Simulation summary

N2(ads) on Ru(0001) at a preadsorbed DMBD coverage of 1.3 nm⁻² (1.59 nm² cell, dmbd: 2,3-dimethylbutadiene) was studied in RPBE//rev-vdW-DF2 (remark: the same calculation in rev-vdW-DF2 missed its lab check on clean surfaces; the clean surface's cell may differ in width), where its change in adsorption energy relative to the clean surface (positive = weaker binding) equals 0.04 eV.

SiH3SiHSiH3 adsorbed on Si-terminated Mo3Si(110) precovered with 8.9 Cl per nm² (supercell area of 1.35 nm²) was studied in optB88-vdW//rev-vdW-DF2 (remark: the same calculation in rev-vdW-DF2 missed its lab check on clean surfaces; the layer rearranges into a higher form than its reference, and a lower one may exist; an adsorbate has partly split), where its change in adsorption energy relative to the clean surface (positive = weaker binding) equals 2.42 eV.

Within optB88-vdW//rev-vdW-DF2, H2 adsorbed on the Mo(321) surface with 2.4 preadsorbed acetylacetonate ligands per nm² (1.67 nm² cell, acac: acetylacetonate) (remark: the same calculation in rev-vdW-DF2 missed its lab check on clean surfaces; it may split as it lands; the clean surface's cell may differ in width) is found to have a change in adsorption energy relative to the clean surface (positive = weaker binding) of 0.07 eV.

Within optB88-vdW//rev-vdW-DF2, BH2 adsorbed on Ir(211) precovered with 14.6 F per nm² (1.09 nm² cell) (remark: the same calculation in rev-vdW-DF2 missed its lab check on clean surfaces; the layer rearranges into a higher form than its reference, and a lower one may exist; an adsorbed state may be short-lived; the layer has a lower arrangement that the search missed) is found to have a change in adsorption energy relative to the clean surface (positive = weaker binding) of 0.62 eV.

Within optB88-vdW//rev-vdW-DF2, SiH4 adsorbed on Ni/Si-terminated NiSi(111) precovered with 1.9 Me-amd per nm² (1.54 nm² cell, Me-amd: N,N'-dimethylacetamidinate) (remark: the same calculation in rev-vdW-DF2 missed its lab check on clean surfaces; an adsorbed state may be short-lived; the search may have missed a lower arrangement of the layer; the clean surface's cell may differ in width) is found to have a change in adsorption energy relative to the clean surface (positive = weaker binding) of -0.06 eV.

Within RPBE//rev-vdW-DF2, SiH4 adsorbed on Co/Si-terminated CoSi(100) precovered with 13.7 Si per nm² (1.17 nm² cell) (remark: the same calculation in rev-vdW-DF2 missed its lab check on clean surfaces; it may split as it lands; it binds differently on the clean surface) is found to have a change in adsorption energy relative to the clean surface (positive = weaker binding) of 0.65 eV.

Within optB88-vdW//rev-vdW-DF2, Ru(acac)2(CO)2 adsorbed on Al-terminated RuAl(100) precovered with 4.3 C2H5 per nm² (1.61 nm² cell, acac: acetylacetonate) (remark: the same calculation in rev-vdW-DF2 missed its lab check on clean surfaces; it binds differently on the clean surface) is found to have a change in adsorption energy relative to the clean surface (positive = weaker binding) of 2.89 eV.

Within RPBE//rev-vdW-DF2, atomic I adsorbed on Si-terminated tetragonal MoSi2(112) precovered with 3.6 (Cp) per nm² (supercell area of 1.65 nm²) (remark: the same calculation in rev-vdW-DF2 missed its lab check on clean surfaces; the search may have missed a lower arrangement of the layer; the clean surface's cell may differ in width) is found to have a change in adsorption energy relative to the clean surface (positive = weaker binding) of 1.08 eV.

Within RPBE//rev-vdW-DF2, Rh(Me-amd)(CO)2 adsorbed on Rh(111) precovered with 7.6 CO per nm² (1.57 nm² cell, Me-amd: N,N'-dimethylacetamidinate) (remark: the same calculation in rev-vdW-DF2 missed its lab check on clean surfaces; a ligand is bound by another atom than usual) is found to have a change in adsorption energy relative to the clean surface (positive = weaker binding) of 2.45 eV.

SiH2I2 adsorbed on the Br-precovered Si-terminated C54-TiSi2(111) surface (8.8 Br/nm²) (supercell area of 1.36 nm²) was studied in RPBE//rev-vdW-DF2 (remark: the same calculation in rev-vdW-DF2 missed its lab check on clean surfaces; the surface itself rearranges; the layer rearranges into a lower form than its reference; a pose with a barely broken bond is lower; an adsorbed state may be short-lived; it may split as it lands; the layer has a lower arrangement that the search missed; the search may have missed a lower arrangement of the layer; may include a further rebuilding of the surface; the layer is metastable; it binds differently on the clean surface), where its change in adsorption energy relative to the clean surface (positive = weaker binding) equals -0.13 eV.

Within RPBE//rev-vdW-DF2, SiHCl3 adsorbed on Si-terminated CoSi2(111) precovered with 1.3 iPr-amd per nm² (1.49 nm² cell, iPr-amd: N,N'-diisopropylacetamidinate) (remark: the same calculation in rev-vdW-DF2 missed its lab check on clean surfaces; the clean surface's cell may differ in width) is found to have a change in adsorption energy relative to the clean surface (positive = weaker binding) of 0.03 eV.

Within optB88-vdW//rev-vdW-DF2, Al(C2H5)3 adsorbed on Al-terminated Al3Ta(110) precovered with 5.0 I per nm² (supercell area of 1.4 nm²) (remark: the same calculation in rev-vdW-DF2 missed its lab check on clean surfaces; an adsorbed state may be short-lived; it may split as it lands; it binds differently on the clean surface) is found to have a change in adsorption energy relative to the clean surface (positive = weaker binding) of 0.56 eV.